Calculated properties

With rev-vdW-DF2, we obtain for adsorbed Pd atom (Pd_ad) on free-standing monolayer 1T-PtSe2 (remark: not checked against measurements) a binding energy of the free neutral atom to the sheet (positive if bound) of 2.44 eV.